DFT results

When sodium cadmium selenide (Na2CdSe2) [P3m1] is calculated with r2SCAN, the m_h* (harmonic average over directions) is 0.382 m0.
When YBiO2Se [Cmcm] is calculated with r2SCAN, the m_h* (harmonic average over directions) is 0.632 m0, the ω_max(Γ) of the simulation cell is 556.7 cm⁻¹ and the ΔH_mix relative to Bi2O2Se (I4/mmm) and Y2O2Se (I4/mmm) is 9.706 meV per atom.